DFT results

Compound; Space group; Theory; Result
Y2Ru; P-62m; r2SCAN; "ħω_p 1.40 eV; rms band velocity at the Fermi level 2.71 ×10⁵ m/s; bulk resistivity × electron mean free path 72.6 ×10⁻¹⁶ Ω m²; minimum plasma frequency 1.25 eV; plasma frequency along the direction where it is highest 1.46 eV; ρ × λ (best axis) 66.9 ×10⁻¹⁶ Ω m²"
cubic BiLa3N; Pm-3m; r2SCAN+rVV10; "La 5d orbital occupancy per atom 2.0; normalized first moment of the occupied La 5d projected density of states about E_F -2.13 eV; La 4f orbital occupancy per atom 0.2; normalized first moment of the occupied La 4f projected density of states about E_F -1.94 eV; Bi 6s orbital occupancy per atom 1.6; normalized first moment of the occupied Bi 6s projected density of states about E_F -11.26 eV"
orthorhombic Ag2SiTe2Se; Cmc21; r2SCAN+rVV10; "Se-site V_zz -29.4 ×10²¹ V/m²; quadrupole asymmetry parameter for selenium 0.67"
tetragonal ordered YMg0.5Zn0.5; P4/mmm; r2SCAN; "Y 4d projected DOS at the Fermi level (states/eV per Y atom) 1.54; Zn 3d projected DOS at the Fermi level (states/eV per Zn atom) 0.027"
monoclinic Dy4B4O11F2; C2/c; r2SCAN; K_0 161 GPa
monoclinic Na4O6; Cc; r2SCAN; DOS(E_F) 0.21 per eV per atom
trigonal Ag3CsSeS; P3m1; r2SCAN+rVV10; K_0 15 GPa
trigonal Ga2Ni2Si; P-3m1; r2SCAN; "stiffness coefficient c11 262 GPa; stiffness coefficient c12 123 GPa; stiffness coefficient c13 86.7 GPa; stiffness coefficient c33 316 GPa; stiffness coefficient c44 84.0 GPa; stiffness coefficient c14 -7.7 GPa"